Rb2Tl2PdO6 [C2/m] / r²SCAN / √⟨u²⟩ per Cartesian component for Rb at 298 K: 0.130 angstrom / √⟨u²⟩ per Cartesian component for Tl at 298 K: 0.084 angstrom / √⟨u²⟩ per Cartesian component for Pd at 298 K: 0.070 angstrom / √⟨u²⟩ per Cartesian component for O at 298 K: 0.091 angstrom
Cd2MgO3 [No. 36] / r2SCAN+SOC (remark: The undoped crystal's own electrons and holes change the coefficient by 10 μV/K or more up to 10¹⁸ per cm³ at 900 K, and the second set's often at heavier doping and lower temperature too. Those values hang on the gap, and on giving electrons and holes the same relaxation time. r2SCAN usually makes a gap too narrow. HSE06 gives these bands a gap of 2.27 eV) / undoped electrical conductivity over relaxation time along the a axis at 900 K: 0.0046 ×10¹⁸ per Ω m s / σb/τ (undoped, 900 K): 0.0046 ×10¹⁸ per Ω m s / intrinsic σ/τ along c at 900 K: 0.0043 ×10¹⁸ per Ω m s
Ga2CaSe2S2 [No. 66], absolute temperature 300 K / r²SCAN / phonon frequency at 50% of cumulative κ_lat (grain size 100 nm): 63 cm^-1 / phonon frequency at 90% of cumulative κ_lat (grain size 100 nm): 257 cm^-1
SnAgSc [No. 189], electrons / r2SCAN+SOC (remark: The undoped crystal's own electrons and holes change the coefficient by 10 μV/K or more up to 10²¹ per cm³ at 300 K, up to 10²¹ at 600 K and up to 10²¹ at 900 K, and the second set's often at heavier doping and lower temperature too. Those values, of which some even have their sign reversed, hang on the overlap, and on giving electrons and holes the same relaxation time. r2SCAN can close a real gap. HSE06 gives these bands no gap) / Seebeck coefficient at 300 K and a carrier concentration of 1e+18 cm⁻³: -10 uV/K / Seebeck coefficient at 300 K and a carrier concentration of 1e+19 cm⁻³: -10 uV/K / Seebeck coefficient at 300 K and a carrier concentration of 1e+20 cm⁻³: -9 uV/K / Seebeck coefficient at 300 K and a carrier concentration of 1e+21 cm⁻³: -5 uV/K